Calculated properties

We ran LAK on r2SCAN geometries on an O atom (bonded to 2 In and 1 Zn; 2.58 Å from the defect) at interstitial H (charge -1; as H on metal; nearest metals Zn at 1.6 Å, Zn at 1.8 Å, In at 2.7 Å, Zn at 3.2 Å and Zn at 3.6 Å) in amorphous InGaZnO4 (cooled at 270 K/ps) (remark: such values missed their lab check; a learned potential made the glass; the structure isn't a minimum in HSE06; usually not the lowest form at this charge) and found that its ¹⁷O NMR quadrupolar coupling parameter C_Q is 5.15 MHz.
When an O atom (bonded to 3 Ga and 1 Zn at 1.88 to 2.13 Å) in amorphous mixed oxide of indium, gallium and zinc in the atomic proportions 1:3:2 (sample 4, generated by quenching, no defect introduced) is calculated with r2SCAN (remark: such values missed their lab check; a learned potential made the glass), the ¹⁷O NMR quadrupolar coupling parameter C_Q is 3.56 MHz and the asymmetry parameter of the nuclear quadrupole interaction is 0.36.
When an O atom (bonded to 1 In and 2 Ga at 1.82 to 2.31 Å) in amorphous mixed oxide of indium, gallium and zinc in the atomic proportions 2:2:1 (sample 2, generated by quenching, no defect introduced) is calculated with r2SCAN with semicore states (remark: such values missed their lab check; a learned potential made the glass; the sign means little, as η is near 1), the ¹⁷O NMR quadrupolar coupling parameter C_Q is 3.68 MHz.
We ran HSE06 on r2SCAN geometries on an O atom (bonded to 4 In; 2.92 Å from the defect) at an O vacancy (charge +2; the missing O was bonded to 1 In and 2 Ga; nearest metals Ga at 1.8 Å, In at 2.3 Å, Ga at 2.7 Å, Ga at 2.8 Å and In at 3.2 Å) in amorphous indium gallium oxide with an atomic In:Ga ratio of 1:1 (remark: such values missed their lab check; a learned potential made the glass; includes a lasting rearrangement of the glass) and found that its ¹⁷O NMR quadrupolar coupling parameter C_Q is 1.95 MHz.